Simulation summary

| Crystal | Case | Functional | Remark | Result |
|---|---|---|---|---|
| amorphous ternary oxide containing gallium and zinc in a mole ratio of 1 to 1 | Ga atom (bonded to 4 O; 3.51 Å from the defect) at an O vacancy (charge +2; the missing O was bonded to 2 Ga and 1 Zn; nearest metals Ga at 2.0 Å, Ga at 2.4 Å, Zn at 2.7 Å, Ga at 3.5 Å and Ga at 3.7 Å) | LAK on r²SCAN geometries | such values missed their lab check; a learned potential made the glass; the sign means little, as η is near 1 | C_Q(⁷¹Ga) -10.2 MHz |
| Ga2O3 with an amorphous structure | Ga atom (bonded to 5 O; 2.87 Å from the defect) at interstitial H (charge -1; as H on metal; nearest metals Ga at 1.6 Å, Ga at 2.0 Å, Ga at 2.7 Å, Ga at 2.9 Å and Ga at 2.9 Å) | HSE06 on r²SCAN geometries | such values missed their lab check; a learned potential made the glass; usually not the lowest form at this charge | C_Q(⁷¹Ga) 17.2 MHz |
| amorphous ternary oxide containing gallium and zinc in a mole ratio of 5 to 1 | Ga atom (bonded to 6 O; 3.94 Å from the defect) at interstitial H (charge -1; as a hydroxyl; nearest metals Zn at 2.2 Å, Ga at 2.6 Å, Ga at 2.7 Å, Ga at 2.8 Å and Ga at 2.9 Å) | LAK on r²SCAN geometries | such values missed their lab check; a learned potential made the glass; metals trap two of the electrons; includes a lasting rearrangement of the glass | C_Q(⁷¹Ga) 21.5 MHz |
| amorphous ternary oxide containing indium and gallium in a mole ratio of 1 to 5 | Ga atom (bonded to 4 O; to 5 O without the defect; 3.41 Å from the defect) at interstitial H (charge +1; as a hydroxyl; nearest metals Ga at 2.4 Å, Ga at 2.6 Å, Ga at 2.9 Å, Ga at 2.9 Å and In at 3.1 Å) | LAK on r²SCAN geometries | such values missed their lab check; a learned potential made the glass; includes a lasting rearrangement of the glass | C_Q(⁷¹Ga) -19.8 MHz |
| a-InGaZnO (In:Ga:Zn = 1:4:1) | Ga atom (bonded to 4 O; 2.48 Å from the defect) at an O vacancy holding one H (charge +1; as H on metal; the missing O was bonded to 3 Ga; nearest metals Ga at 1.8 Å, Ga at 2.0 Å, Ga at 2.5 Å, Ga at 3.4 Å and In at 3.6 Å) | HSE06 on r²SCAN geometries | such values missed their lab check; a learned potential made the glass | C_Q(⁷¹Ga) 23.6 MHz |
| a-InGaZnO (In:Ga:Zn = 1:2:1) | Ga atom (bonded to 5 O; 3.92 Å from the defect) at an O vacancy (charge +2; the missing O was bonded to 1 In and 2 Zn; nearest metals Zn at 2.0 Å, In at 2.0 Å, Zn at 2.1 Å, Ga at 3.5 Å and In at 3.7 Å) | LAK on r²SCAN geometries | such values missed their lab check; a learned potential made the glass; includes a lasting rearrangement of the glass | C_Q(⁷¹Ga) -12.5 MHz |
| amorphous Ga-Zn oxide (Ga:Zn = 2:1) | Ga atom (bonded to 5 O at 1.81 to 2.08 Å), defect-free, quenched sample 4 | r²SCAN with semicore states | such values missed their lab check; a learned potential made the glass | C_Q(⁷¹Ga) -21.0 MHz |
| a-InGaZnO (In:Ga:Zn = 1:3:6) | Ga atom (bonded to 4 O; to 5 O without the defect; 3.78 Å from the defect) at an O vacancy (charge +2; the missing O was bonded to 3 In and 1 Zn; nearest metals Zn at 2.4 Å, In at 2.4 Å, In at 2.5 Å, In at 2.7 Å and In at 2.9 Å) | HSE06 on r²SCAN geometries | such values missed their lab check; a learned potential made the glass; includes a lasting rearrangement of the glass | C_Q(⁷¹Ga) 21.2 MHz |
| amorphous InGaZnO4 (cooled at 3 K/ps) | Ga atom (bonded to 4 O; 3.26 Å from the defect) at interstitial H (charge -1; as a hydroxyl; nearest metals Ga at 2.4 Å, Ga at 2.4 Å, Zn at 2.6 Å, Ga at 3.2 Å and Ga at 3.3 Å) | HSE06 on r²SCAN geometries | such values missed their lab check; a learned potential made the glass; it may ionize in a larger cell; metals trap two of the electrons, and in HSE06 such forms are almost never as stable as charge +1 | C_Q(⁷¹Ga) -25.2 MHz |
| amorphous ternary oxide containing indium and gallium in a mole ratio of 1 to 1 | Ga atom (bonded to 4 O; 3.89 Å from the defect) at an O vacancy holding two H (charge +2; as one H on metal and a hydroxyl; the missing O was bonded to 3 In and 1 Ga; nearest metals In at 2.0 Å, In at 2.2 Å, Ga at 2.4 Å, In at 2.8 Å and In at 3.8 Å) | HSE06 on r²SCAN geometries | such values missed their lab check; a learned potential made the glass | C_Q(⁷¹Ga) -28.8 MHz |
| a-InGaZnO (In:Ga:Zn = 3:2:1) | Ga atom (bonded to 4 O; 3.58 Å from the defect) at an O vacancy holding one H (charge -1; as H on metal; the missing O was bonded to 2 In and 2 Ga; nearest metals Ga at 1.7 Å, Ga at 1.9 Å, In at 2.9 Å, In at 3.4 Å and In at 3.4 Å) | r2SCAN meta-GGA | such values missed their lab check; a learned potential made the glass; it may ionize in a larger cell; metals trap two of the electrons, and in HSE06 such forms are almost never as stable as charge +1; includes a lasting rearrangement of the glass | C_Q(⁷¹Ga) 21.6 MHz; η_Q 0.11 |
| a-InGaZnO (In:Ga:Zn = 2:1:3) | Ga atom (bonded to 5 O; 3.79 Å from the defect) at interstitial H (charge -1; as H on metal; nearest metals Zn at 1.7 Å, Ga at 1.8 Å, In at 2.6 Å, Ga at 3.0 Å and Zn at 3.0 Å) | HSE06 on r²SCAN geometries | such values missed their lab check; a learned potential made the glass; usually not the lowest form at this charge | C_Q(⁷¹Ga) 11.6 MHz |